Ni₂AgGa [I4/mmm] / HSE03+SOC / V/N 13.0 Å3/atom
Pb₂SnZnSe₄ [Pm] / HSE06 / calculated energy gap 1.64 eV
CsNiH [Cmcm] / r2SCAN (remark: without LO-TO splitting) / top zone-centre optical mode 1495 cm⁻¹
La3As2O [Immm] / PBEsol / density of states within about 0.2 eV of the Fermi energy 0.313 states/eV per atom / GH 41.33 GPa / Hill-averaged Young's modulus 106.1 GPa / ν_VRH 0.283 / polycrystalline longitudinal sound velocity 4.546 km/s / aggregate shear-wave velocity VS 2.499 km/s
Pd₂InCu₃ [P4/mmm] / PBEsol / density of states within about 0.2 eV of the Fermi energy 0.321 states/eV per atom / C11 147.0 GPa / C12 156.2 GPa / C13 132.3 GPa / C33 220.1 GPa / C44 69.17 GPa
HfSn₃O₈ [P4̄m2], -1.5% uniaxial strain parallel to [001] / r2SCAN / strain energy 1.406 meV/atom / uniaxial stress (+ tensile, − compressive) -2.171 GPa
Ta₂V₃ [Fmmm] / SevenNet-0 (machine-learned potential) / frequency of the lowest Γ-point optical mode (negative values denote imaginary frequencies) 45.18 cm⁻¹
Cu₃PtNi₂ [P3m1] / HSEsol / calculated energy gap 0.00 eV
Li6PO5I [F-43m] / r2SCAN+D3(BJ)-ATM / static dielectric constant 7.4
MoPt [P4/mmm] / r2SCAN (remark: without LO-TO splitting) / top zone-centre optical mode 188 cm⁻¹
ZrMoSe3Te [P3m1], +1.5% shear strain between [1-100] and [0001] / r2SCAN+rVV10 / mean nearest-neighbor separation 2.650 Å / minimum first-shell distance around Zr 2.669 Å / distance from Zr to its farthest first-shell neighbor 2.682 Å
ZrGaCd2 [I4/mmm] / HSE06 (remark: without LO-TO splitting) / top zone-centre optical mode 193 cm⁻¹